According to DFT-r2SCAN, hexagonal HfSe2 [P63/mmc] (at 2 GPa) (remark: doubtful: it includes the strain energy of another functional's geometry) has a ΔH relative to the 1T polytype of 202.7 meV/atom.